Calculated properties

Q: What does r2SCAN+rVV10 give for GaCoLuO4 in Cm (at 12 GPa)?
A: The largest on-site spin moment is 2.469 μ_B.

Q: What does PBEsol give for AlScZnSeTe3 in P1?
A: The atomic volume is 30 Å3/atom.